Relaxed structures from a DFT study of these cases, among others:
- the reaction 1/2 F2(g) → F(surface) on a rearranged form of bare C54-TiSi2(001), after adsorbing 0.6 F per nm²
- the reaction F(g) → F(surface) on a rearranged form of bare C54-TiSi2(001), after adsorbing 0.6 F per nm²
- the reaction HF(g) → F(surface) + 1/2 H2(g) on a rearranged form of bare C54-TiSi2(001), after adsorbing 0.6 F per nm²
- the removal of one surface atom as Ti(g) on a rearranged form of bare C54-TiSi2(001), after adsorbing 0.6 F per nm²
- the reaction 1/2 F2(g) → F(surface) on a rearranged form of bare C54-TiSi2(001), after adsorbing 3.8 F per nm²
- the reaction F(g) → F(surface) on a rearranged form of bare C54-TiSi2(001), after adsorbing 3.8 F per nm²
- the reaction HF(g) → F(surface) + 1/2 H2(g) on a rearranged form of bare C54-TiSi2(001), after adsorbing 3.8 F per nm²
- the removal of one surface atom as TiF(g) on a rearranged form of bare C54-TiSi2(001), after adsorbing 3.8 F per nm²

They can include metastable forms and reference structures, such as a clean host or a free molecule. Learned potentials proposed many of the starting structures, and made any amorphous part.

The surface at one coverage (FSi64Ti32), relaxed in r2SCAN+rVV10 with the first 48 atoms held:
97
Lattice="12.5473 0 0 -1.763 12.492 0 0 0 26" pbc="T T F"
Si 4.962 0.254 2
Ti 2.242 0.781 2
Si 12.07 1.307 2
Si 9.447 1.816 2
Ti 6.727 2.342 2
Si 4.008 2.869 2
Si 1.384 3.377 2
Ti 11.212 3.904 2
Si 8.493 4.43 2
Si 5.869 4.939 2
Ti 3.15 5.465 2
Si 0.43 5.992 2
Si 10.354 6.5 2
Ti 7.634 7.027 2
Si 4.915 7.553 2
Si 2.292 8.062 2
Ti -0.428 8.588 2
Si 9.4 9.115 2
Si 6.776 9.623 2
Ti 4.057 10.15 2
Si 1.338 10.676 2
Si -1.286 11.184 2
Ti 8.542 11.711 2
Si 5.822 12.238 2
Ti 0 0 4.127
Si 9.828 0.527 4.127
Si 7.204 1.035 4.127
Ti 4.485 1.562 4.127
Si 1.765 2.088 4.127
Si 11.689 2.596 4.127
Ti 8.97 3.123 4.127
Si 6.25 3.65 4.127
Si 3.627 4.158 4.127
Ti 0.907 4.684 4.127
Si 10.735 5.211 4.127
Si 8.112 5.719 4.127
Ti 5.392 6.246 4.127
Si 2.673 6.773 4.127
Si 0.049 7.281 4.127
Ti 9.877 7.808 4.127
Si 7.158 8.334 4.127
Si 4.534 8.842 4.127
Ti 1.815 9.369 4.127
Si -0.905 9.896 4.127
Si 9.019 10.404 4.127
Ti 6.299 10.931 4.127
Si 3.58 11.457 4.127
Si 0.956 11.965 4.127
Si 8.098 2.056 6.206
Si 9.753 4.239 6.219
Si 1.799 5.705 6.245
Ti 3.592 7.817 6.245
Si 7.161 12.013 6.181
Ti 6.19 0.037 6.288
Si 3.433 0.466 6.329
Si 1.001 1.119 6.275
Ti 10.834 1.566 6.283
Si 5.522 2.613 6.292
Ti 2.82 3.086 6.338
Si 0.232 3.475 6.276
Si 4.482 5.224 6.254
Ti -0.876 6.202 6.322
Si 8.914 6.828 6.274
Si 6.322 7.295 6.278
Si 0.85 8.361 6.252
Si 10.773 8.823 6.273
Ti 8.069 9.418 6.336
Si 5.332 9.903 6.27
Si 2.707 10.405 6.293
Si 9.762 11.439 6.275
Ti 7.178 4.67 6.379
Ti -0.066 10.974 6.375
Si 11.165 3.583 7.978
Si 12.449 0.129 8.188
Si 4.436 1.594 8.226
Si 2.258 4.606 8.319
Si 4.052 6.43 8.312
Ti 1.367 7.014 8.334
Si 5.404 11.206 8.277
Ti 7.085 1.763 8.384
Ti 4.964 4.016 8.413
Ti 9.426 5.512 8.403
Si 11.162 7.627 8.401
Si 8.523 7.962 8.437
Ti 5.696 8.584 8.445
Si 2.989 9.061 8.383
Ti 10.272 10.106 8.438
Ti 8.129 12.389 8.359
Si 6.634 6.174 8.478
Si 0.419 9.42 8.451
Ti 2.459 11.62 8.512
Si -0.521 5.529 9.014
Si 7.72 10.04 9.077
Si 7.418 4.149 9.185
Si -0.002 11.557 9.211
F 8.722 1.124 9.396
Si 4.183 10.182 10.005

The surface at one coverage (F6Si64Ti32), relaxed in r2SCAN+rVV10 with the first 48 atoms held:
102
Lattice="12.5473 0 0 -1.763 12.492 0 0 0 26" pbc="T T F"
Si 4.962 0.254 2
Ti 2.242 0.781 2
Si 12.07 1.307 2
Si 9.447 1.816 2
Ti 6.727 2.342 2
Si 4.008 2.869 2
Si 1.384 3.377 2
Ti 11.212 3.904 2
Si 8.493 4.43 2
Si 5.869 4.939 2
Ti 3.15 5.465 2
Si 0.43 5.992 2
Si 10.354 6.5 2
Ti 7.634 7.027 2
Si 4.915 7.553 2
Si 2.292 8.062 2
Ti -0.428 8.588 2
Si 9.4 9.115 2
Si 6.776 9.623 2
Ti 4.057 10.15 2
Si 1.338 10.676 2
Si -1.286 11.184 2
Ti 8.542 11.711 2
Si 5.822 12.238 2
Ti 0 0 4.127
Si 9.828 0.527 4.127
Si 7.204 1.035 4.127
Ti 4.485 1.562 4.127
Si 1.765 2.088 4.127
Si 11.689 2.596 4.127
Ti 8.97 3.123 4.127
Si 6.25 3.65 4.127
Si 3.627 4.158 4.127
Ti 0.907 4.684 4.127
Si 10.735 5.211 4.127
Si 8.112 5.719 4.127
Ti 5.392 6.246 4.127
Si 2.673 6.773 4.127
Si 0.049 7.281 4.127
Ti 9.877 7.808 4.127
Si 7.158 8.334 4.127
Si 4.534 8.842 4.127
Ti 1.815 9.369 4.127
Si -0.905 9.896 4.127
Si 9.019 10.404 4.127
Ti 6.299 10.931 4.127
Si 3.58 11.457 4.127
Si 0.956 11.965 4.127
Ti 6.274 0 6.241
Si 3.553 0.516 6.249
Si 8.049 2.069 6.244
Si 2.735 10.423 6.244
Si 7.231 11.977 6.248
Si 0.92 1.049 6.288
Ti 10.757 1.563 6.271
Si 5.422 2.572 6.31
Ti 2.705 3.112 6.312
Si -0.003 3.619 6.272
Si 9.894 4.164 6.289
Ti 7.178 4.678 6.322
Si 4.493 5.176 6.267
Si 1.808 5.741 6.27
Ti -0.882 6.246 6.296
Si 8.975 6.75 6.27
Si 6.291 7.316 6.267
Ti 3.607 7.814 6.323
Si 0.891 8.327 6.288
Si 10.786 8.872 6.272
Ti 8.08 9.38 6.313
Si 5.362 9.921 6.311
Ti 0.027 10.929 6.273
Si 9.864 11.444 6.289
Si 3.267 1.668 8.333
Si 7.674 3.196 8.33
Si 2.185 4.556 8.34
Si -0.386 4.812 8.344
Si 6.672 6.144 8.347
Si 4.117 6.349 8.347
Si 11.175 7.681 8.345
Si 8.605 7.936 8.341
Si 3.114 9.297 8.33
Si 7.515 10.825 8.332
Si 11.242 0.182 8.36
Ti 8.528 0.781 8.402
Si 5.842 1.221 8.427
Si 10.252 2.924 8.366
Si 0.535 9.567 8.366
Si 4.94 11.274 8.429
Ti 2.257 11.711 8.402
Si -0.46 12.314 8.359
Ti 0.451 2.336 8.616
Ti 4.954 3.893 8.598
Ti 9.429 5.469 8.601
Ti 1.357 7.022 8.601
Ti 5.832 8.6 8.597
Ti 10.333 10.156 8.615
F 0.58 2.34 10.395
F 4.997 3.804 10.38
F 9.382 5.403 10.382
F 1.409 7.09 10.382
F 5.786 8.689 10.379
F 10.212 10.157 10.395

The surface at one coverage (F6Si64Ti32, net moment 1.1 μB), relaxed in r2SCAN+rVV10 with the first 48 atoms held:
102
Lattice="12.5473 0 0 -1.763 12.492 0 0 0 26" pbc="T T F"
Si 4.962 0.254 2
Ti 2.242 0.781 2
Si 12.07 1.307 2
Si 9.447 1.816 2
Ti 6.727 2.342 2
Si 4.008 2.869 2
Si 1.384 3.377 2
Ti 11.212 3.904 2
Si 8.493 4.43 2
Si 5.869 4.939 2
Ti 3.15 5.465 2
Si 0.43 5.992 2
Si 10.354 6.5 2
Ti 7.634 7.027 2
Si 4.915 7.553 2
Si 2.292 8.062 2
Ti -0.428 8.588 2
Si 9.4 9.115 2
Si 6.776 9.623 2
Ti 4.057 10.15 2
Si 1.338 10.676 2
Si -1.286 11.184 2
Ti 8.542 11.711 2
Si 5.822 12.238 2
Ti 0 0 4.127
Si 9.828 0.527 4.127
Si 7.204 1.035 4.127
Ti 4.485 1.562 4.127
Si 1.765 2.088 4.127
Si 11.689 2.596 4.127
Ti 8.97 3.123 4.127
Si 6.25 3.65 4.127
Si 3.627 4.158 4.127
Ti 0.907 4.684 4.127
Si 10.735 5.211 4.127
Si 8.112 5.719 4.127
Ti 5.392 6.246 4.127
Si 2.673 6.773 4.127
Si 0.049 7.281 4.127
Ti 9.877 7.808 4.127
Si 7.158 8.334 4.127
Si 4.534 8.842 4.127
Ti 1.815 9.369 4.127
Si -0.905 9.896 4.127
Si 9.019 10.404 4.127
Ti 6.299 10.931 4.127
Si 3.58 11.457 4.127
Si 0.956 11.965 4.127
Si 3.529 0.421 6.242
Si 8.113 2.007 6.241
Si 5.385 9.877 6.245
Ti 0.017 10.917 6.246
Si 1.038 0.917 6.262
Ti 10.79 1.562 6.287
Si 5.407 2.62 6.298
Ti 2.684 3.121 6.329
Si -0.127 3.764 6.253
Si 9.907 4.179 6.287
Ti 7.171 4.682 6.298
Si 4.47 5.215 6.27
Si 1.796 5.743 6.262
Ti -0.879 6.258 6.26
Si 8.979 6.723 6.276
Si 6.323 7.311 6.259
Ti 3.591 7.829 6.295
Si 0.861 8.377 6.299
Si 10.817 8.829 6.317
Ti 8.099 9.346 6.288
Si 2.756 10.418 6.294
Si 9.877 11.423 6.303
Si 7.234 11.95 6.269
Ti 6.258 0.039 6.351
Si 3.829 1.7 8.144
Si 0.343 2.275 8.098
Si 7.45 3.059 8.228
Si 6.666 6.123 8.32
Si 8.634 7.909 8.322
Si 7.568 10.769 8.328
Si 5.014 11.037 8.279
Si 11.216 0.122 8.407
Si 10.017 2.919 8.373
Si 2.262 4.653 8.356
Si 4.126 6.41 8.36
Ti 1.385 7.065 8.402
Si 3.05 9.23 8.378
Si 0.478 9.648 8.438
Ti 8.562 0.754 8.531
Ti 4.983 3.928 8.52
Si 11.248 7.546 8.46
Si -0.492 5.256 8.581
Ti 5.866 8.602 8.589
Ti 2.318 11.727 8.598
Si -0.279 11.978 8.58
Ti 9.426 5.443 8.654
Ti 10.318 10.14 8.669
Ti 5.862 1.45 9.647
F 7.623 0.74 10.295
F 3.178 12.291 10.328
F 5.276 3.144 10.414
F 8.997 5.309 10.387
F 5.843 8.587 10.377
F 10.05 9.985 10.431

The surface at one coverage (F8Si64Ti32), relaxed in r2SCAN+rVV10 with the first 48 atoms held:
104
Lattice="12.5473 0 0 -1.763 12.492 0 0 0 26" pbc="T T F"
Si 4.962 0.254 2
Ti 2.242 0.781 2
Si 12.07 1.307 2
Si 9.447 1.816 2
Ti 6.727 2.342 2
Si 4.008 2.869 2
Si 1.384 3.377 2
Ti 11.212 3.904 2
Si 8.493 4.43 2
Si 5.869 4.939 2
Ti 3.15 5.465 2
Si 0.43 5.992 2
Si 10.354 6.5 2
Ti 7.634 7.027 2
Si 4.915 7.553 2
Si 2.292 8.062 2
Ti -0.428 8.588 2
Si 9.4 9.115 2
Si 6.776 9.623 2
Ti 4.057 10.15 2
Si 1.338 10.676 2
Si -1.286 11.184 2
Ti 8.542 11.711 2
Si 5.822 12.238 2
Ti 0 0 4.127
Si 9.828 0.527 4.127
Si 7.204 1.035 4.127
Ti 4.485 1.562 4.127
Si 1.765 2.088 4.127
Si 11.689 2.596 4.127
Ti 8.97 3.123 4.127
Si 6.25 3.65 4.127
Si 3.627 4.158 4.127
Ti 0.907 4.684 4.127
Si 10.735 5.211 4.127
Si 8.112 5.719 4.127
Ti 5.392 6.246 4.127
Si 2.673 6.773 4.127
Si 0.049 7.281 4.127
Ti 9.877 7.808 4.127
Si 7.158 8.334 4.127
Si 4.534 8.842 4.127
Ti 1.815 9.369 4.127
Si -0.905 9.896 4.127
Si 9.019 10.404 4.127
Ti 6.299 10.931 4.127
Si 3.58 11.457 4.127
Si 0.956 11.965 4.127
Ti 6.273 0 6.292
Si 3.575 0.505 6.273
Si 0.91 1.057 6.272
Ti 10.758 1.561 6.291
Si 8.059 2.067 6.273
Si 5.395 2.619 6.272
Ti 2.695 3.123 6.292
Si -0.003 3.628 6.272
Si 9.88 4.18 6.272
Ti 7.18 4.684 6.291
Si 4.482 5.19 6.273
Si 1.817 5.742 6.272
Ti -0.882 6.246 6.292
Si 8.967 6.751 6.273
Si 6.302 7.303 6.272
Ti 3.603 7.807 6.291
Si 0.904 8.313 6.273
Si 10.787 8.865 6.272
Ti 8.088 9.369 6.292
Si 5.389 9.874 6.272
Si 2.725 10.426 6.272
Ti 0.025 10.93 6.292
Si 9.874 11.436 6.273
Si 7.209 11.988 6.272
Si 11.263 0.141 8.342
Si 5.769 1.422 8.341
Si 3.201 1.701 8.342
Si 10.254 2.982 8.342
Si 7.685 3.264 8.342
Si 2.192 4.545 8.341
Si -0.377 4.824 8.342
Si 6.677 6.105 8.342
Si 4.108 6.386 8.342
Si 11.161 7.668 8.341
Si 8.593 7.948 8.342
Si 3.099 9.228 8.342
Si 0.53 9.509 8.342
Si 7.584 10.79 8.342
Si 5.016 11.069 8.341
Si -0.479 12.352 8.341
Ti 8.518 0.781 8.613
Ti 0.456 2.343 8.613
Ti 4.941 3.905 8.613
Ti 9.426 5.466 8.613
Ti 1.363 7.027 8.613
Ti 5.848 8.588 8.613
Ti 10.333 10.151 8.613
Ti 2.271 11.712 8.612
F 8.516 0.781 10.391
F 0.456 2.343 10.391
F 4.939 3.905 10.391
F 9.426 5.466 10.39
F 1.362 7.027 10.391
F 5.848 8.588 10.391
F 10.331 10.151 10.391
F 2.271 11.712 10.39

The surface at one coverage (F12Si64Ti32), relaxed in r2SCAN+rVV10 with the first 48 atoms held:
108
Lattice="12.5473 0 0 -1.763 12.492 0 0 0 26" pbc="T T F"
Si 4.962 0.254 2
Ti 2.242 0.781 2
Si 12.07 1.307 2
Si 9.447 1.816 2
Ti 6.727 2.342 2
Si 4.008 2.869 2
Si 1.384 3.377 2
Ti 11.212 3.904 2
Si 8.493 4.43 2
Si 5.869 4.939 2
Ti 3.15 5.465 2
Si 0.43 5.992 2
Si 10.354 6.5 2
Ti 7.634 7.027 2
Si 4.915 7.553 2
Si 2.292 8.062 2
Ti -0.428 8.588 2
Si 9.4 9.115 2
Si 6.776 9.623 2
Ti 4.057 10.15 2
Si 1.338 10.676 2
Si -1.286 11.184 2
Ti 8.542 11.711 2
Si 5.822 12.238 2
Ti 0 0 4.127
Si 9.828 0.527 4.127
Si 7.204 1.035 4.127
Ti 4.485 1.562 4.127
Si 1.765 2.088 4.127
Si 11.689 2.596 4.127
Ti 8.97 3.123 4.127
Si 6.25 3.65 4.127
Si 3.627 4.158 4.127
Ti 0.907 4.684 4.127
Si 10.735 5.211 4.127
Si 8.112 5.719 4.127
Ti 5.392 6.246 4.127
Si 2.673 6.773 4.127
Si 0.049 7.281 4.127
Ti 9.877 7.808 4.127
Si 7.158 8.334 4.127
Si 4.534 8.842 4.127
Ti 1.815 9.369 4.127
Si -0.905 9.896 4.127
Si 9.019 10.404 4.127
Ti 6.299 10.931 4.127
Si 3.58 11.457 4.127
Si 0.956 11.965 4.127
Ti 6.229 0.045 6.214
Ti 2.602 3.22 6.197
Si 7.229 11.983 6.249
Si 3.56 0.589 6.265
Si 0.935 1.083 6.291
Ti 10.771 1.493 6.334
Si 8.02 2 6.325
Si 5.358 2.617 6.269
Si -0.057 3.679 6.291
Si 9.868 4.196 6.288
Ti 7.188 4.619 6.323
Si 4.449 5.134 6.296
Si 1.798 5.758 6.295
Ti 11.561 6.354 6.317
Si 8.908 6.768 6.283
Si 6.353 7.252 6.288
Ti 3.672 7.801 6.31
Si 0.822 8.363 6.271
Si 10.777 8.937 6.301
Ti 8.057 9.402 6.296
Si 5.391 9.936 6.304
Si 2.728 10.494 6.284
Ti 0.077 10.944 6.321
Si 9.908 11.362 6.302
Si 3.766 2.196 8.136
Si 1.907 7.399 8.222
Si 5.777 11.865 8.233
Si 10.856 3.295 8.317
Si 3.633 9.525 8.286
Si 1.832 0.183 8.42
Ti 0.856 2.651 8.406
Si 5.494 4.396 8.437
Ti 2.908 4.98 8.45
Ti 9.611 5.644 8.435
Si 7.109 6.271 8.393
F 11.62 6.29 8.373
Ti 6.06 8.681 8.378
F 7.995 9.457 8.411
Si 11.02 10.804 8.444
Ti 8.481 11.496 8.414
Si 9.155 1.424 8.471
Ti 6.395 1.879 8.523
Ti -0.564 8.384 8.468
Ti 2.669 12.119 8.482
Si 4.419 6.899 8.835
Si 11.7 0.929 8.901
Si 7.912 3.858 8.903
Si 0.936 10.356 8.874
F 9.972 7.743 9.331
F 1.561 4.082 9.596
F 5.559 0.539 9.896
Si 6.211 11.065 10.364
F 6.16 9.432 10.453
F 7.825 11.233 10.547
F 9.997 5.863 10.606
F -0.725 7.956 10.629
Si 10.338 7.402 11.057
F 9.178 8.404 11.433
F 5.588 11.553 11.716
F 10.783 7 12.527

The surface at one coverage (F18Si64Ti32), relaxed in r2SCAN+rVV10 with the first 48 atoms held:
114
Lattice="12.5473 0 0 -1.763 12.492 0 0 0 26" pbc="T T F"
Si 4.962 0.254 2
Ti 2.242 0.781 2
Si 12.07 1.307 2
Si 9.447 1.816 2
Ti 6.727 2.342 2
Si 4.008 2.869 2
Si 1.384 3.377 2
Ti 11.212 3.904 2
Si 8.493 4.43 2
Si 5.869 4.939 2
Ti 3.15 5.465 2
Si 0.43 5.992 2
Si 10.354 6.5 2
Ti 7.634 7.027 2
Si 4.915 7.553 2
Si 2.292 8.062 2
Ti -0.428 8.588 2
Si 9.4 9.115 2
Si 6.776 9.623 2
Ti 4.057 10.15 2
Si 1.338 10.676 2
Si -1.286 11.184 2
Ti 8.542 11.711 2
Si 5.822 12.238 2
Ti 0 0 4.127
Si 9.828 0.527 4.127
Si 7.204 1.035 4.127
Ti 4.485 1.562 4.127
Si 1.765 2.088 4.127
Si 11.689 2.596 4.127
Ti 8.97 3.123 4.127
Si 6.25 3.65 4.127
Si 3.627 4.158 4.127
Ti 0.907 4.684 4.127
Si 10.735 5.211 4.127
Si 8.112 5.719 4.127
Ti 5.392 6.246 4.127
Si 2.673 6.773 4.127
Si 0.049 7.281 4.127
Ti 9.877 7.808 4.127
Si 7.158 8.334 4.127
Si 4.534 8.842 4.127
Ti 1.815 9.369 4.127
Si -0.905 9.896 4.127
Si 9.019 10.404 4.127
Ti 6.299 10.931 4.127
Si 3.58 11.457 4.127
Si 0.956 11.965 4.127
Ti 2.633 3.187 6.221
Ti 6.25 0.03 6.281
Si 3.571 0.583 6.262
Si 0.952 1.066 6.277
Ti 10.824 1.525 6.284
Si 8.012 2.031 6.282
Si 5.346 2.622 6.267
Si -0.031 3.65 6.284
Si 9.867 4.214 6.264
Ti 7.189 4.615 6.317
Si 4.456 5.123 6.284
Si 1.825 5.737 6.287
Ti 11.563 6.352 6.306
Si 8.916 6.799 6.291
Si 6.339 7.27 6.271
Ti 3.66 7.751 6.284
Si 0.821 8.35 6.27
Si 10.752 8.924 6.304
Ti 8.009 9.446 6.305
Si 5.345 9.871 6.296
Si 2.742 10.446 6.271
Ti 0.082 10.939 6.317
Si 9.862 11.387 6.289
Si 7.232 12.034 6.321
Si 3.822 2.124 8.191
Si 10.9 3.287 8.236
Si 1.903 7.368 8.206
Si 9.148 1.289 8.294
Si 3.664 9.466 8.252
Si 1.786 0.135 8.39
Ti 6.521 2.053 8.435
Ti 0.878 2.62 8.403
Si 5.508 4.436 8.419
Ti 9.664 5.664 8.419
F -0.879 6.247 8.371
Si 7.16 6.31 8.351
Ti 6.074 8.676 8.399
F 7.977 9.452 8.387
Si 10.95 10.724 8.388
Ti 2.531 11.95 8.388
F 4.529 12.488 8.405
Ti 2.926 4.973 8.451
Ti -0.596 8.325 8.463
Ti 8.45 11.481 8.495
Si 4.42 6.902 8.833
Si 11.735 0.884 8.861
Si 7.974 3.959 8.853
Si 0.843 10.257 8.852
F 9.996 7.69 9.346
F 1.578 4.061 9.587
F 7.741 11.103 10.341
F 6.341 9.284 10.411
F 10.068 5.801 10.614
F -0.703 7.902 10.65
F 6.252 1.714 10.712
F 2.983 12.14 10.665
F 5.686 11.933 10.982
Si 10.379 7.33 11.098
Si 6.431 10.584 11.437
Si 5.194 0.883 11.544
F 9.197 8.305 11.464
F 3.95 1.785 11.773
F 5.186 10.037 12.29
F 10.83 6.928 12.564
F 7.486 10.607 12.604
F 5.773 0.441 12.906

The surface at one coverage (F24Si64Ti32), relaxed in r2SCAN+rVV10 with the first 48 atoms held:
120
Lattice="12.5473 0 0 -1.763 12.492 0 0 0 26" pbc="T T F"
Si 4.962 0.254 2
Ti 2.242 0.781 2
Si 12.07 1.307 2
Si 9.447 1.816 2
Ti 6.727 2.342 2
Si 4.008 2.869 2
Si 1.384 3.377 2
Ti 11.212 3.904 2
Si 8.493 4.43 2
Si 5.869 4.939 2
Ti 3.15 5.465 2
Si 0.43 5.992 2
Si 10.354 6.5 2
Ti 7.634 7.027 2
Si 4.915 7.553 2
Si 2.292 8.062 2
Ti -0.428 8.588 2
Si 9.4 9.115 2
Si 6.776 9.623 2
Ti 4.057 10.15 2
Si 1.338 10.676 2
Si -1.286 11.184 2
Ti 8.542 11.711 2
Si 5.822 12.238 2
Ti 0 0 4.127
Si 9.828 0.527 4.127
Si 7.204 1.035 4.127
Ti 4.485 1.562 4.127
Si 1.765 2.088 4.127
Si 11.689 2.596 4.127
Ti 8.97 3.123 4.127
Si 6.25 3.65 4.127
Si 3.627 4.158 4.127
Ti 0.907 4.684 4.127
Si 10.735 5.211 4.127
Si 8.112 5.719 4.127
Ti 5.392 6.246 4.127
Si 2.673 6.773 4.127
Si 0.049 7.281 4.127
Ti 9.877 7.808 4.127
Si 7.158 8.334 4.127
Si 4.534 8.842 4.127
Ti 1.815 9.369 4.127
Si -0.905 9.896 4.127
Si 9.019 10.404 4.127
Ti 6.299 10.931 4.127
Si 3.58 11.457 4.127
Si 0.956 11.965 4.127
Ti 6.193 0.085 6.292
Si 3.545 0.517 6.285
Si 0.936 1.065 6.266
Ti 10.815 1.516 6.272
Si 8.025 2.033 6.276
Si 5.403 2.648 6.296
Ti 2.615 3.208 6.292
Si -0.033 3.64 6.285
Si 9.905 4.188 6.266
Ti 7.237 4.639 6.272
Si 4.448 5.156 6.276
Si 1.825 5.771 6.296
Ti 11.585 6.331 6.292
Si 8.937 6.763 6.285
Si 6.328 7.311 6.266
Ti 3.66 7.762 6.272
Si 0.87 8.279 6.276
Si 10.795 8.894 6.296
Ti 8.008 9.454 6.292
Si 5.359 9.886 6.285
Si 2.75 10.434 6.266
Ti 0.082 10.885 6.272
Si 9.84 11.402 6.276
Si 7.217 12.017 6.296
Si 1.846 0.09 8.278
Si 9.136 1.258 8.304
F 2.765 3.067 8.346
Si 10.816 3.213 8.278
Si 5.558 4.38 8.304
F -0.813 6.191 8.346
Si 7.239 6.336 8.278
Si 1.981 7.503 8.304
F 8.157 9.314 8.346
Si 3.661 9.459 8.278
Si 10.951 10.627 8.304
F 4.579 12.437 8.346
Ti 0.746 2.527 8.419
Ti 9.715 5.65 8.419
Ti 6.138 8.773 8.419
Ti 2.56 11.896 8.419
Ti 6.585 2.027 8.463
Ti 3.008 5.15 8.463
Ti -0.57 8.274 8.463
Ti 8.4 11.396 8.463
Si 11.626 0.807 8.809
Si 8.049 3.93 8.809
Si 4.471 7.053 8.809
Si 0.894 10.176 8.809
F 4.685 1.374 9.345
F 1.107 4.497 9.345
F 10.077 7.62 9.345
F 6.499 10.743 9.345
F 1.161 2.616 10.628
F 10.131 5.739 10.628
F 6.554 8.862 10.628
F 2.976 11.985 10.628
F 6.538 1.578 10.655
F 2.96 4.701 10.655
F -0.617 7.824 10.655
F 8.352 10.947 10.655
Si 5.093 0.999 11.138
Si 1.515 4.122 11.138
Si 10.485 7.245 11.138
Si 6.907 10.368 11.138
F 3.929 2.003 11.475
F 0.351 5.125 11.475
F 9.321 8.248 11.475
F 5.743 11.371 11.475
F 5.531 0.602 12.6
F 1.954 3.725 12.601
F 10.923 6.848 12.6
F 7.346 9.971 12.6

The surface at one coverage (F24Si64Ti32), relaxed in r2SCAN+rVV10 with the first 48 atoms held:
120
Lattice="12.5473 0 0 -1.763 12.492 0 0 0 26" pbc="T T F"
Si 4.962 0.254 2
Ti 2.242 0.781 2
Si 12.07 1.307 2
Si 9.447 1.816 2
Ti 6.727 2.342 2
Si 4.008 2.869 2
Si 1.384 3.377 2
Ti 11.212 3.904 2
Si 8.493 4.43 2
Si 5.869 4.939 2
Ti 3.15 5.465 2
Si 0.43 5.992 2
Si 10.354 6.5 2
Ti 7.634 7.027 2
Si 4.915 7.553 2
Si 2.292 8.062 2
Ti -0.428 8.588 2
Si 9.4 9.115 2
Si 6.776 9.623 2
Ti 4.057 10.15 2
Si 1.338 10.676 2
Si -1.286 11.184 2
Ti 8.542 11.711 2
Si 5.822 12.238 2
Ti 0 0 4.127
Si 9.828 0.527 4.127
Si 7.204 1.035 4.127
Ti 4.485 1.562 4.127
Si 1.765 2.088 4.127
Si 11.689 2.596 4.127
Ti 8.97 3.123 4.127
Si 6.25 3.65 4.127
Si 3.627 4.158 4.127
Ti 0.907 4.684 4.127
Si 10.735 5.211 4.127
Si 8.112 5.719 4.127
Ti 5.392 6.246 4.127
Si 2.673 6.773 4.127
Si 0.049 7.281 4.127
Ti 9.877 7.808 4.127
Si 7.158 8.334 4.127
Si 4.534 8.842 4.127
Ti 1.815 9.369 4.127
Si -0.905 9.896 4.127
Si 9.019 10.404 4.127
Ti 6.299 10.931 4.127
Si 3.58 11.457 4.127
Si 0.956 11.965 4.127
Ti 6.193 0.085 6.292
Si 3.545 0.516 6.285
Si 0.935 1.065 6.266
Ti 10.815 1.516 6.272
Si 8.025 2.033 6.276
Si 5.402 2.647 6.297
Ti 2.615 3.208 6.292
Si -0.033 3.639 6.285
Si 9.905 4.188 6.266
Ti 7.237 4.639 6.272
Si 4.447 5.156 6.276
Si 1.825 5.77 6.297
Ti 11.585 6.331 6.292
Si 8.937 6.762 6.285
Si 6.327 7.311 6.266
Ti 3.66 7.762 6.272
Si 0.87 8.279 6.276
Si 10.794 8.893 6.297
Ti 8.007 9.454 6.292
Si 5.359 9.885 6.285
Si 2.75 10.434 6.266
Ti 0.082 10.885 6.272
Si 9.839 11.402 6.276
Si 7.217 12.016 6.297
Si 1.847 0.091 8.278
Si 9.135 1.256 8.303
F 2.765 3.067 8.346
Si 10.816 3.214 8.278
Si 5.558 4.379 8.303
F -0.813 6.19 8.346
Si 7.239 6.336 8.278
Si 1.98 7.502 8.303
F 8.157 9.313 8.346
Si 3.661 9.46 8.278
Si 10.95 10.625 8.303
F 4.579 12.436 8.346
Ti 0.746 2.527 8.42
Ti 9.716 5.65 8.42
Ti 6.138 8.773 8.42
Ti 2.561 11.896 8.42
Ti 6.585 2.027 8.463
Ti 3.007 5.15 8.463
Ti -0.57 8.273 8.463
Ti 8.4 11.396 8.463
Si 11.626 0.808 8.808
Si 8.048 3.931 8.808
Si 4.471 7.054 8.808
Si 0.893 10.177 8.808
F 4.684 1.375 9.345
F 1.107 4.498 9.345
F 10.076 7.621 9.345
F 6.499 10.744 9.345
F 1.161 2.616 10.628
F 10.131 5.739 10.628
F 6.553 8.863 10.628
F 2.976 11.985 10.628
F 6.538 1.578 10.656
F 2.96 4.701 10.655
F -0.618 7.824 10.656
F 8.352 10.947 10.656
Si 5.093 0.999 11.139
Si 1.515 4.122 11.139
Si 10.485 7.245 11.139
Si 6.907 10.368 11.139
F 3.929 2.002 11.476
F 0.351 5.125 11.476
F 9.321 8.248 11.476
F 5.743 11.371 11.476
F 5.532 0.602 12.601
F 1.954 3.725 12.601
F 10.924 6.848 12.601
F 7.346 9.971 12.601
